Crystal, Space group, Functional, Result
inverse spinel Ga₂MgO₄, "Imma, no. 74", r2SCAN meta-GGA, mean Bader effective charge Q_B of Mg 1.75 e; mean Bader effective charge Q_B of Ga 1.96 e; mean Bader effective charge Q_B of O -1.42 e
Co₃MgLi₄O₈, "C2/m, no. 12", r2SCAN+U, mean Bader effective charge Q_B of Li 0.90 e; mean Bader effective charge Q_B of Mg 1.74 e; mean Bader effective charge Q_B of Co 1.53 e; mean Bader effective charge Q_B of O -1.24 e
ZnCrF6, R-3, r2SCAN+U, mean Bader effective charge Q_B of Zn 1.58 e; mean Bader effective charge Q_B of Cr 2.36 e; mean Bader effective charge Q_B of F -0.66 e
γ-In₂S₃, "P-3m1, no. 164", r2SCAN+rVV10, mean Bader effective charge Q_B of In 1.41 e; mean Bader effective charge Q_B of S -0.94 e
ordered Cs₀.₆Na₀.₄I₀.₆Cl₀.₄, "I4/mmm, no. 139", r2SCAN+rVV10, mean Bader effective charge Q_B of Cs 0.82 e; mean Bader effective charge Q_B of Na 0.87 e; mean Bader effective charge Q_B of I -0.81 e; mean Bader effective charge Q_B of Cl -0.89 e
Zn₂Pt₉Co, "P4/mmm, no. 123", r2SCAN meta-GGA, mean Bader effective charge Q_B of Co 0.79 e; mean Bader effective charge Q_B of Pt -0.27 e; mean Bader effective charge Q_B of Zn 0.81 e
Nb₃CoSe₈, "Pmm2, no. 25", r2SCAN+rVV10, mean Bader effective charge Q_B of Co 0.53 e; mean Bader effective charge Q_B of Nb 1.51 e; mean Bader effective charge Q_B of Se -0.63 e
Ga₆Zn₆Y, "Immm, no. 71", r2SCAN meta-GGA, mean Bader effective charge Q_B of Y 1.62 e; mean Bader effective charge Q_B of Zn -0.04 e; mean Bader effective charge Q_B of Ga -0.23 e
Ga₆PtHf, "R-3m, no. 166", r2SCAN meta-GGA, mean Bader effective charge Q_B of Hf 1.41 e; mean Bader effective charge Q_B of Pt -1.43 e; mean Bader effective charge Q_B of Ga 0.00 e
MnZnBaF₇, "P2₁/c, no. 14", r2SCAN+U, mean Bader effective charge Q_B of Ba 1.77 e; mean Bader effective charge Q_B of Zn 1.52 e; mean Bader effective charge Q_B of Mn 2.04 e; mean Bader effective charge Q_B of F -0.76 e
Cs2RbPuBr6, P21/c, r2SCAN+U, mean Bader effective charge Q_B of Cs 0.87 e; mean Bader effective charge Q_B of Rb 0.85 e; mean Bader effective charge Q_B of Pu 1.96 e; mean Bader effective charge Q_B of Br -0.76 e
CuAgF₄, "P2₁/c, no. 14", r2SCAN+U, mean Bader effective charge Q_B of Ag 1.28 e; mean Bader effective charge Q_B of Cu 1.46 e; mean Bader effective charge Q_B of F -0.68 e
NiV₂Ge, "P4/mmm, no. 123", r2SCAN meta-GGA, mean Bader effective charge Q_B of V 0.74 e; mean Bader effective charge Q_B of Ni -0.73 e; mean Bader effective charge Q_B of Ge -0.75 e
AuNaCs, "I4/mmm, no. 139", r2SCAN meta-GGA, mean Bader effective charge Q_B of Cs 0.63 e; mean Bader effective charge Q_B of Na 0.70 e; mean Bader effective charge Q_B of Au -1.34 e
GaPdRhZr, "F-43m, no. 216", r2SCAN meta-GGA, mean Bader effective charge Q_B of Zr 1.73 e; mean Bader effective charge Q_B of Rh -1.09 e; mean Bader effective charge Q_B of Pd -0.85 e; mean Bader effective charge Q_B of Ga 0.21 e
InTe, "R-3m, no. 166", r2SCAN+rVV10, mean Bader effective charge Q_B of In 0.57 e; mean Bader effective charge Q_B of Te -0.57 e
ScRh2IrB, P4/mmm, r2SCAN meta-GGA, mean Bader effective charge Q_B of Sc 1.72 e; mean Bader effective charge Q_B of Rh -0.46 e; mean Bader effective charge Q_B of Ir -0.82 e; mean Bader effective charge Q_B of B 0.03 e
C₆H₁₈FeHgN₄S₅Sb₂, "P-1, no. 2", r2SCAN+rVV10, mean Bader effective charge Q_B of S -0.87 e
Nb₄GeC₂Sb, "P-6m2, no. 187", r2SCAN meta-GGA, mean Bader effective charge Q_B of Nb 1.37 e; mean Bader effective charge Q_B of Ge -0.94 e; mean Bader effective charge Q_B of C -1.87 e; mean Bader effective charge Q_B of Sb -0.80 e
KHgIn3, I4mm, r2SCAN meta-GGA, mean Bader effective charge Q_B of K 0.76 e; mean Bader effective charge Q_B of Hg -0.67 e; mean Bader effective charge Q_B of In -0.03 e
C30H20Co2N6O8, P-1, r2SCAN+rVV10, mean Bader effective charge Q_B of Co 1.44 e; mean Bader effective charge Q_B of C 0.44 e; mean Bader effective charge Q_B of O -1.26 e; mean Bader effective charge Q_B of N -1.30 e; mean Bader effective charge Q_B of H 0.08 e
Pd₃Y₂, "Cmce, no. 64", r2SCAN meta-GGA, mean Bader effective charge Q_B of Y 1.67 e; mean Bader effective charge Q_B of Pd -1.11 e
ordered CaMgGe₀.₅Si₀.₅, "P-6m2, no. 187", r2SCAN meta-GGA, mean Bader effective charge Q_B of Ca 1.34 e; mean Bader effective charge Q_B of Mg 1.44 e; mean Bader effective charge Q_B of Ge -2.76 e; mean Bader effective charge Q_B of Si -2.80 e
ordered Mg₀.₇₅Zn₀.₂₅O, "Pm-3m, no. 221", r2SCAN meta-GGA, mean Bader effective charge Q_B of Mg 1.75 e; mean Bader effective charge Q_B of Zn 1.30 e; mean Bader effective charge Q_B of O -1.64 e
Tl₂CsSbBr₆, "R3, no. 146", r2SCAN+rVV10, mean Bader effective charge Q_B of Cs 0.85 e; mean Bader effective charge Q_B of Tl 0.69 e; mean Bader effective charge Q_B of Sb 1.45 e; mean Bader effective charge Q_B of Br -0.61 e
Zn₆Au₂Ti, "C2/m, no. 12", r2SCAN meta-GGA, mean Bader effective charge Q_B of Ti 1.43 e; mean Bader effective charge Q_B of Au -1.20 e; mean Bader effective charge Q_B of Zn 0.16 e
Cu₃Tm₂KSe₅, "Cmcm, no. 63", r2SCAN meta-GGA, mean Bader effective charge Q_B of K 0.83 e; mean Bader effective charge Q_B of Tm 1.87 e; mean Bader effective charge Q_B of Cu 0.35 e; mean Bader effective charge Q_B of Se -1.12 e
YMnAlO5, Pbam, r2SCAN+U, mean Bader effective charge Q_B of Y 2.27 e; mean Bader effective charge Q_B of Mn 2.02 e; mean Bader effective charge Q_B of Al 2.58 e; mean Bader effective charge Q_B of O -1.37 e
LiAsTeO₆, "P-31c, no. 163", r2SCAN meta-GGA, mean Bader effective charge Q_B of Li 0.93 e; mean Bader effective charge Q_B of As 2.86 e; mean Bader effective charge Q_B of Te 3.41 e; mean Bader effective charge Q_B of O -1.20 e
C₈H₁₆N₆NiO₄, "P2₁/c, no. 14", r2SCAN+rVV10, mean Bader effective charge Q_B of Ni 0.99 e; mean Bader effective charge Q_B of C 1.14 e; mean Bader effective charge Q_B of O -1.17 e; mean Bader effective charge Q_B of N -1.30 e; mean Bader effective charge Q_B of H 0.15 e
C₇H₅ClO₂Os, "P2₁/c, no. 14", r2SCAN+rVV10, mean Bader effective charge Q_B of Os 1.07 e; mean Bader effective charge Q_B of H 0.14 e; mean Bader effective charge Q_B of C 0.17 e; mean Bader effective charge Q_B of O -1.20 e; mean Bader effective charge Q_B of Cl -0.58 e
Rb2KTlF6, C2/m, r2SCAN meta-GGA, mean Bader effective charge Q_B of Rb 0.91 e; mean Bader effective charge Q_B of K 0.89 e; mean Bader effective charge Q_B of Tl 1.91 e; mean Bader effective charge Q_B of F -0.77 e